{"formula": "alpha-Al₂O₃", "case": "interstitial H complexed with a C-on-O substitution, N↑ − N↓ equivalent to 0 μB at q = +1 and 1 μB at q = 0", "xc": "HSE", "remark": "a lower electronic state was found; one vibration describes it poorly; such barriers missed their lab check, and real ones can be far lower", "classical barrier for hole capture at charge state 0 (configuration-coordinate diagram) [eV]": 0.22}